First-principles data

## SnTa₃S₆ (P6₃/mcm), r²SCAN geometry
LAK results
ballistic-limit conductance per cross-sectional area, current crossing the (0001) plane: 0.0544 ×10¹⁵ S/m²
ballistic-limit conductance per cross-sectional area, current crossing the (101̄0) plane: 0.246 ×10¹⁵ S/m²
ballistic-limit conductance per cross-sectional area, current crossing the (112̄0) plane: 0.248 ×10¹⁵ S/m²
ballistic-limit conductance per cross-sectional area, current crossing the (101̄1) plane: 0.233 ×10¹⁵ S/m²